Calculated properties

With HSE06, we obtain for a complex of a substitutional gold atom and a substitutional selenium atom (Au_Si–Se_Si) in diamond cubic silicon (charge +1, spin 1, about C3v symmetry, nucleus: Se with 3 Si at 2.42 to 2.43 Å and 1 Au at 2.74 Å, part of the defect, 2.74 Å from the atom with the most spin) (remark: the ground state is unsure; the isotropic part lacks core polarization; in a test radical the isotropic part was over 25% off the all-electron value) a smallest-magnitude principal value of the ⁷⁷Se hyperfine tensor of -14.7 MHz, a principal Se-77 HFCC of intermediate magnitude of -14.7 MHz and a selenium-77 hyperfine interaction tensor eigenvalue with the largest absolute value of -21.2 MHz. Calculations on a 4-atom Nb cluster on Ir(111) (lowest form found, unreacted with the surface) with PBEsol (remark: the same calculation in r2SCAN+rVV10 missed its lab check; the program warned about an electronic state) yield a mean adsorption energy per atom relative to free atoms (positive = exothermic) of 7.49 eV. Calculations on the reaction Ni* + Htfac(g) → Ni(tfac)* + H* (on O) (tfac = trifluoroacetylacetonate) at a top Ni atom (originally bonded to 5 O) on bare NiO(100) (1.38 nm² cell) with RPBE//r2SCAN+rVV10 (remark: not checked against measurements) yield a reaction energy of the ligand's uptake of 0.70 eV. Calculations on an iridium atom occupying a titanium lattice site (Ir_Ti) in rutile titanium dioxide (net spin moment: 0 μB for charge -1, 1 μB for charge -2) with HISS (remark: depends on the cell's size; the host also self-traps holes; such values missed their lab check) yield a classical (Franck-Condon) emission energy for radiative hole capture at charge -2 of 2.29 eV.